DFT results

Ti2InB2 (P63/mmc) | r2SCAN | enthalpy of formation -0.8 eV per atom
Cl (Cmce) | HSE06 | calculated energy gap 3.8 eV
InGaS3 (Cmc2_1) | PBE | magnetization M 0.0 μB/atom
KInS2 (I-42d) | r2SCAN+rVV10 | magnetization M 0.0 μB/atom
Sc2Ta2Os2Pt (I4/mmm) | r2SCAN | enthalpy of formation -0.7 eV per atom
Be28Al3C14N3 (Imm2) | r2SCAN | enthalpy of formation -0.4 eV per atom
BaBe4O5 (Pmn2_1) | r2SCAN | crystal density 3.73 g/cc | energy relative to the most stable decomposition products 53 meV per atom | atomisation energy per atom 6.04 eV per atom
RbY2F7 (Cmmm) | r2SCAN | magnetization M 0.0 μB/atom
Li3TcO5 (Cc) | HSE06 | calculated E_g^dir 3.13 eV
LiTl2FeCl6 (P-3m1) | r2SCAN+U+rVV10 | enthalpy of formation -1.3 eV per atom
Ni4Rh3Pt (P-4m2) | PBE | enthalpy of formation 0.0 eV per atom
Mn3(AsO4)(OH)4 (Pnma) | r2SCAN+U | crystal density 3.69 g/cc | energy relative to the most stable decomposition products -8 meV per atom [measured: density = 3.87 g/cm³ (flinkite, given as specific gravity)]
Lu3Pd2PtP3 (Amm2) | r2SCAN | enthalpy of formation -1.3 eV per atom
Li2VCl4 (Imma) | PBE | enthalpy of formation -1.6 eV per atom
LuZnSn (P63/mmc) | r2SCAN | crystal density 9.05 g/cc | energy relative to the most stable decomposition products -42 meV per atom | atomisation energy per atom 3.57 eV per atom | Fermi-level density of states 0.15 per eV per atom
MoTeS (Pmma) | r2SCAN+D4 | enthalpy of formation -0.6 eV per atom